{"formula": "Si(110), with one H on each top Si atom", "case": "reaction Si-H* + SiH3Me → Si-SiH2Me* + H2 (SiH3Me = methylsilane), 1.25 nm² cell", "xc": "r2SCAN+rVV10", "H-H separation at the saddle point (bond formed in the reaction) [Å]": 1.09, "Si-Si separation at the saddle point (bond formed in the reaction) [Å]": 2.75, "shorter of the two scissile silicon–hydrogen bond distances at the transition state [Å]": 1.70, "silicon–hydrogen distance in the transition state for the longer of the two such bonds broken in the reaction [Å]": 1.90, "lower bound on the imaginary frequency of the transition state [cm-1]": 1326, "ZPE correction to E_TS (reference: separated reactants) [eV]": -0.04}
{"formula": "otherwise unpassivated Si(001)-(2×1) with Ge in the topmost layer", "case": "reaction SiH2* → Si* + H2(g) (elimination from an adsorbed fragment; the group's H leaves with one of its own H atoms) bridging the two atoms of one dimer (Ge and Ge), 2.36 nm² cell", "xc": "r2SCAN+rVV10", "transition-state interatomic distance of the H–H bond made in the reaction [Å]": 0.99, "transition-state interatomic distance of the Si–H bond broken in the reaction, smaller of two values [Å]": 1.64, "TS bond length of the longer of the two Si–H bonds that are cleaved [Å]": 1.71, "lower bound on the imaginary frequency of the transition state [cm-1]": 498}
{"formula": "amorphous SiO2 with 4.1 OH/nm²", "case": "reaction O-H* + MoCp2H2 → O-MoH(C5H5)2* + H2 (MoCp2H2 = bis(cyclopentadienyl)dihydridomolybdenum), 1.45 nm² cell", "xc": "r2SCAN+rVV10", "remark": "one patch of a glass that a learned potential made; the reference surface relaxed to a lower form; the slab has a lower form; the surface rearranged as it relaxed", "H-H separation at the saddle point (bond formed in the reaction) [Å]": 0.76, "Mo–O separation at the saddle point for the bond that forms [Å]": 2.92, "O–H separation at the saddle point for the bond that breaks [Å]": 2.14, "Mo–H separation at the saddle point for the bond that breaks [Å]": 2.48, "lower bound on the imaginary frequency of the transition state [cm-1]": 393, "ZPE correction to E_TS (reference: separated reactants) [eV]": -0.06}